Simulation summary

compound & symmetry & case & method & remark & result \\
\hline
AlN(0001) slab with three F adatoms per four first-layer Al atoms & - & surface Al atom (bonded to F and 3 N; 1.7 Å below the adsorbate-free surface's top heavy atom; one of 3 alike) beside intact adsorbed SiMe3Cl, adsorbed at an areal density of 1.00/nm² & r²SCAN on r²SCAN+rVV10 geometries & the slab has an unscreened polarization field; at best metastable, as a reacted form is lower; a bond of the surface opens & Bader charge of Al (ground state) 2.43 e; Bader charge of Al (with the core hole, counting its charge) 2.79 e; range of the initial-state Al 2p3/2 shifts over the like atoms (highest less lowest) 0.10 eV \\
Al(111) (clean surface) & - & surface Al atom (bonded to 6 Al, and to F of the adsorbate; 0.3 Å above the adsorbate-free surface's top heavy atom) beside reacted MoF6 (split into F4Mo (on Al) and 2 × F (on Al)), adsorbed at an areal density of 0.91/nm² & r²SCAN on r²SCAN+rVV10 geometries & other products may be lower & Bader charge of Al (ground state) 0.96 e; Bader charge of Al (with the core hole, counting its charge) -0.27 e \\
α-Al2O3 & R-3c & complex of aluminum-site magnesium and oxygen-site chlorine, charge 0, atom: Al with 5 O at 1.78 to 2.01 Å and 1 Cl at 2.12 Å, 2.1 Å from the defect & r2SCAN & - & Bader charge of Al (ground state) 2.49 e; change in the Bader charge of Al (from the perfect crystal) -0.02 e \\